Computed values

We ran WC on a nanosheet of cadmium iodide (CdI2) and found that its electron affinity is 3.73 eV. When a nanosheet of Ge3S2Se4 (at the lattice parameters of Sn3S2Se4) is calculated with DFT-PBEsol (remark: doubtful), the electron affinity is 6.13 eV. When a sheet of HfZrSn4S12 is calculated with DFT-PBE, the electron affinity is 5.66 eV. When a sheet of HgGeTe2 (+2.4% biaxial strain in its plane) is calculated with RPBE (remark: doubtful), the electron affinity is 4.77 eV. When a nanosheet of Pb2SSe (uniaxially strained in-plane by +2%, normal to a shortest lattice vector, remaining dimensions unchanged) is calculated with DFT (LDA) (remark: doubtful), the electron affinity is 3.38 eV. We ran HSE06@PBE on a nanosheet of WSeTe and found that its electron affinity is 3.08 eV. When a nanosheet of Hf2Se3S is calculated with PBE0@PBE, the electron affinity is 4.40 eV. When a nanosheet of tin(II) bromide (SnBr2) is calculated with DFT-PBEsol, the electron affinity is 4.29 eV. We ran DFT-PBEsol on a nanosheet of molybdenum ditelluride (MoTe2) and found that its electron affinity is 3.71 eV. When a nanosheet of aluminum monosulfide (AlS) (at the lattice parameters of GaS) is calculated with DFT-PBEsol, the electron affinity is 4.11 eV. We ran DFT (LDA) on a nanosheet of Zn2NBr (in-plane strain: +2%, biaxial) (remark: doubtful) and found that its electron affinity is 3.35 eV. When a nanosheet of InGaTe2 is calculated with DFT-HSE06 (remark: doubtful), the electron affinity is 3.65 eV. When a nanosheet of Mo2S3Se is calculated with BLYP (remark: doubtful), the electron affinity is 4.19 eV. When a sheet of MoWTe3S is calculated with DFT-PBEsol, the electron affinity is 3.82 eV. We ran DFT-PBE on a nanosheet of tin diselenide (SnSe2) (in-plane strain: +3%, biaxial) and found that its electron affinity is 5.40 eV. We ran PBE+D3(BJ) on a sheet of Ga2SeS (-1% biaxial strain in its plane) (remark: doubtful) and found that its electron affinity is 3.75 eV.